Simulation summary

At the optB88-vdW level, a P_{N} center in Hf₆N₂O (space group P3̄1m) (site fraction 1/6) (remark: doubtful: it includes the strain energy of another functional's geometry) shows a substitutional energy of 2.6 eV.
According to PET-OMAD-S (machine-learned potential), a Cd_{In} center (site 2 of 4) in AlAsIn₄Sb₄ (space group P1) (site fraction 1/12) has a substitutional energy of 0.5 eV.
According to SevenNet-0 (machine-learned potential), a Mg_{In} center in Au₆In (space group P4/mmm) (site fraction 1/4) has a substitutional energy of -1.1 eV.
According to GGA-PBEsol, a Zr_{Pb} center in PbSe₂ (space group I4/mcm) (site fraction 1/8) (remark: doubtful) has a substitutional energy of -1.8 eV.
According to r²SCAN+rVV10, a B_{Si} center in Fe₃NbO₁₄Si₂Sr₃ (space group P321) (site fraction 1/6) (remark: not the ground state; doubtful: it includes the strain energy of another functional's geometry) has a substitutional energy of 3.6 eV.
At the r²SCAN level, an Ag_{Cu} center (next to 8 Cu) in Cu₄Pd₃ (space group R3̄) (site fraction 1/16) shows a substitutional energy of 0.1 eV.
At the SCAN+rVV10 level, a P_{O} center (site 4 of 6) in AlNbO₄ (space group P2) (site fraction 1/24) (remark: doubtful: it includes the strain energy of another functional's geometry) shows a substitutional energy of 6.4 eV.
According to r²SCAN, Cu substituting for Ru in TiRuFeAl (space group F-43m) (1 in 8) (remark: doubtful: it includes the strain energy of another functional's geometry) has a substitutional energy of 0.9 eV.
At the PET-OMat-S (machine-learned potential) level, a Pt_{Cu} center in Cu₂In₂Sb (space group C2/m) (site fraction 1/12) (remark: doubtful: it relaxed to a cell whose proportions differ from the given one's by over 8%) shows a substitutional energy of -1.0 eV.
At the DFT-LDA level, a Cd_{Zn} center (next to 6 Cu and 6 Zn) in Cu₄Zn₅ (space group I4/mmm) (site fraction 1/15) (remark: doubtful: it includes the strain energy of another functional's geometry) shows a substitutional energy of 0.7 eV.
According to r²SCAN+rVV10+SOC, Sb substituting for Bi in Y4Bi3 (space group I-43d) (1 in 12) (remark: doubtful: it includes the strain energy of another functional's geometry) has a substitutional energy of -0.7 eV.
According to TM, a Na_{V} center in body-centered cubic V (site fraction 1/32) (remark: doubtful: it includes the strain energy of another functional's geometry) has a substitutional energy of 4.0 eV.
According to r²SCAN, a Sb_{Te} center (next to 1 Ag and 3 Ga) in AgGaTe₂ (space group R3m) (site fraction 1/14) has a substitutional energy of 0.1 eV.
At the GGA-PBEsol level, Si substituting for C (4-fold site) in CaC2-III (space group C2/m) (1 in 48) shows a substitutional energy of 1.9 eV.
According to DFT-LDA, a Cd_{Sc} center in AlN₅Sc₄ (space group I4/m) (site fraction 1/12) (remark: doubtful: it includes the strain energy of another functional's geometry) has a substitutional energy of 6.8 eV.
According to GGA-PBEsol, a P_{N} center in BiCsN (space group C2/m) (site fraction 1/8) has a substitutional energy of 0.5 eV.